First-principles data

Within r²SCAN+U, tetragonal Fe₂CrO₄ (P4₁) is found to have an n-type DOS effective mass of 12 m_e, an effective conduction band density of states (300 K) of 1.1e+21 per cm³, a splitting between the lowest CB and the next like-spin CB of 0.00 eV, an E_CBM(opposite spin) − E_CBM of 1.05 eV, a hole effective mass of 32 m_e and a hole DOS mass mdh of 19 m_e.
Within r²SCAN+U, tetragonal K₅UBr₈ (I-4) is found to have a saturation magnetization of 0.077 T.
monoclinic Zn₄SiS₆ (Cc) was studied in r²SCAN, where its conduction-band effective mass equals 0.28 m_e.
Within GW (G0W0@r²SCAN), α-MnSO₄ is found to have a theoretical lowest direct bandgap of 7.40 eV, a theoretical band gap with SOC of 7.11 eV, a Z(VBM) of 0.78 and a QP weight at the CBM of 0.83.
Pb2AsI (R-3m) was studied in r²SCAN+rVV10, where its DOS(EF) (with SOC) equals 0.06 per eV per atom.
monoclinic PtRhSe₄ (P2/m) was studied in r²SCAN+rVV10, where its elastic stiffness C44 equals 52.4 GPa, its elastic stiffness C55 equals 23.1 GPa, its elastic stiffness C66 equals 23.8 GPa, its elastic stiffness C15 equals 0.3 GPa, its elastic stiffness C25 equals 8.5 GPa and its elastic stiffness C35 equals -7.0 GPa.
tetragonal MgPd₆Sb (P4/mmm) was studied in r²SCAN, where its density of states at the Fermi energy equals 0.54 per eV per atom.
Within r²SCAN+rVV10, rhombohedral Rb₄CeSc₃Te₈ (R-3m) is found to have a cell volume per atom of 35.2 Å3/atom.